Simulation summary

PBE run on HfZrTi2O8 (space group P1) finished: energy of mixing from ZrTiO4 and HfTiO4 in the Pc structure = 0.220 meV/atom